orthorhombic ordered Al0.6Ga0.4As [Imm2]; PET-MAD-S 1.6 (machine-learned potential) (remark: without LO-TO splitting); top optical phonon 365 cm⁻¹
cubic ordered Ca3In0.5Ga0.5O [Fm-3m]; DFT (PBEsol) (remark: without LO-TO splitting); top optical phonon 334 cm⁻¹
rhombohedral vanadium diboride [R-3m]; MACE-MPA-0 (machine-learned potential) (remark: without LO-TO splitting); top optical phonon 927 cm⁻¹
tetragonal Sc4TiNbIn6 [I4/mmm]; r2SCAN meta-GGA (remark: without LO-TO splitting); top optical phonon 257 cm⁻¹